Computed values

formula & symmetry & method & result \\
\hline
C4H14F5InN2 & Ibam, #72 & r²SCAN+rVV10 & hole eff. mass (a direction) 5.4 m_0; hole effective mass along c 16 m_0; m_h* along b 17 m_0 \\
Al1 F6 In1 Sr1 & P312, #149 & r2SCAN & basal-plane hole effective mass 2.5 m_0; hole effective mass along c 2.3 m_0 \\
Tl2BaNbCl8 & P2/m & r²SCAN+rVV10 & hole effective mass along [10−1] 13 m_0 \\
Ag2 Br6 Cs2 Pd1 & C2/m, #12 & r²SCAN+rVV10 & m_h* along b 0.91 m_0; hole effective mass m_h* at 3° from the (100) normal 1.5 m_0; hole band mass in a direction inclined at 3° to [001] 4.5 m_0 \\
Cs3 Ho1 Nb2 O8 & P-3m1, #164 & r2SCAN & basal-plane hole effective mass 4.9 m_0; hole effective mass along c 3.7 m_0 \\
I3 Na2 Rb1 & Immm, #71 & r²SCAN+rVV10 & hole eff. mass (a direction) 0.56 m_0; m_h* along b 5.2 m_0 \\
Ac1 Ag1 O2 & P6_3/mmc, #194 & r2SCAN & basal-plane hole effective mass 3.1 m_0; hole effective mass along c 1.1 m_0 \\
Cu1 Se2 Y1 & P2/m, #10 & r2SCAN & hole band mass in a direction inclined at 16° to [001] 0.55 m_0; hole effective mass m_h* at 16° from the (100) normal 0.76 m_0; m_h* along b 0.88 m_0 \\